DFT results

Q: What does hybrid DFT (HSE06) give for cubic RbBaSb in F-43m?
A: The theoretical band gap is 1.60 eV.

Q: What does HSE12s give for tetragonal Tl2LiIrCl6 in I4/m?
A: The theoretical band gap is 3.17 eV.

Task: estimate the DFT-PBEsol result for orthorhombic PtSn in Pnma.
Answer: theoretical band gap 0.00 eV
Experiment gives PtSn (B8_1, P63/mmc) a band gap of 0 eV (a metal, no gap).

Task: estimate the hybrid DFT (HSE06) result for Sr3ZnO4 in Cmmm.
Answer: theoretical band gap 3.46 eV